Computed values

SrCuPtGe2 in I-4m2, (100) surface, 10.7 Å film by r2SCAN+SOC → surface energy 1.0 J/m2
SnAg₃Mg₄ in R3̄m, (112̄0) slab, 11.8 Å thick film by hybrid DFT (HSE06) (remark: doubtful: it includes the strain energy of another functional's geometry) → surface energy 0.7 J/m2